Computed values

| crystal | symmetry | theory | cell volume per atom [Å³ per atom] |
|---|---|---|---|
| SrPbMgMoO6 | I-4 | AM05 | 12.4 |